DFT results

InAlP$_2$ (P-4m2), B on the Al site (BAl); DD-RSH-CAM; distance from the B atom to its nearest neighbour, P (charge 0) 2.08 Å; displacement of the B atom from the lattice site (charge 0) 0.00 Å